Compound	Case	Method	Result
wurtzite AlN	pair made of an oxygen atom occupying a nitrogen lattice site and a zirconium atom occupying an aluminum lattice site, charge +1, spin 1/2, about Cs symmetry, nucleus: Al with 4 N at 1.86 to 1.90 Å, 3.19 Å from the atom with the most spin, mean of 2 alike	DFT-HSE06	aluminum-27 nuclear quadrupole coupling eQV_zz/h -2.74 MHz; EFG asymmetry parameter η 0.58; local spin population from Voronoi analysis 0.006 electrons; atomic s spin population ρs (PAW sphere) 0.002 electrons; net p-electron spin within the atom's projector augmented-wave sphere 0.002 electrons
sapphire (Al₂O₃)	technetium atom occupying an aluminum lattice site, charge 0, spin 1, about C1 symmetry, nucleus: Al with 6 O at 1.85 to 1.98 Å, 3.51 Å from the atom with the most spin	DFT-HSE06	aluminum-27 nuclear quadrupole coupling eQV_zz/h 1.86 MHz; EFG asymmetry parameter η 0.39; local spin population from Voronoi analysis 0.004 electrons; atomic s spin population ρs (PAW sphere) 0.001 electrons; net p-electron spin within the atom's projector augmented-wave sphere 0.002 electrons; d-orbital spin population in the atom's PAW sphere 0.001 electrons